Simulation summary

[N12] GaAl3AsSb3 in Amm2, under 2 GPa pressure: atomic volume = 26 A^3/atom
[DFT-HSE06] Co5Ni in P4/mmm: atomic volume = 11 A^3/atom
[DFT-HSE06] B4N2PAs in P3m1, at 12 GPa: atomic volume = 9 A^3/atom
[DFT-r2SCAN] Zn3GaO4 in I-42m: atomic volume = 12 A^3/atom
[HSE12s] Si4GeSn3 in P2, ε_[001] = +2.4%, uniaxial: atomic volume = 26 A^3/atom
[DFT (LDA)] SnGeSi4 in Cm: atomic volume = 22 A^3/atom
[DFT-r2SCAN] Pb3Sn3S4Se2 in P3m1, ε_[0001] = +1%, uniaxial: atomic volume = 27 A^3/atom
[PET-OMat-S+D3(BJ) (machine-learned potential)] CH4 in I-43m: atomic volume = 9 A^3/atom
[SevenNet-0 (machine-learned potential)] Ca2AuCuP2 in P-6m2, under biaxial strain of -1% in the (10-10) plane: atomic volume = 20 A^3/atom
[GAM] HfZrCS in R3m: atomic volume = 15 A^3/atom
[PET-OMAD-S (machine-learned potential)] Ti2Co3NiAl6 in I4mm, under 6 GPa pressure: atomic volume = 12 A^3/atom
[r2SCAN50] In2Al5P3Sb4 in R3m: atomic volume = 26 A^3/atom
[optB88-vdW] ScRhCuAl in F-43m: atomic volume = 15 A^3/atom
[PET-OMat-S (machine-learned potential)] monoclinic copper germanium sulfide, under biaxial strain of +0.5% in the (010) plane: atomic volume = 19 A^3/atom
[PET-MAD-S 1.6 (machine-learned potential)] RbCdF2Cl in P4mm: atomic volume = 22 A^3/atom
[r2SCAN+SOC] Ga2AlIn2As5 in R3m: atomic volume = 25 A^3/atom
[SevenNet-l3i5 (machine-learned potential)] CrFeB2 in Amm2: atomic volume = 8 A^3/atom
[AM05] In2AlN3 in P3m1, ε_[0001] = -1.5%, uniaxial: atomic volume = 14 A^3/atom
[MACE-MPA-0 (machine-learned potential)] W2IrAg in Pmmm: atomic volume = 16 A^3/atom
[DFT-r2SCAN] In4PAsN2 in P-42m: atomic volume = 21 A^3/atom
[SevenNet-l3i5 (machine-learned potential)] Mg3Sc4Rh in P4/mmm: atomic volume = 22 A^3/atom
[DFT-r2SCAN] LiHfRhPb in F-43m: atomic volume = 17 A^3/atom
[DFT-HSE06] Ir2Cu2Ni in C2/m: atomic volume = 13 A^3/atom
[vdW-DF2] MgCd4Se2Te3 in R3m: atomic volume = 36 A^3/atom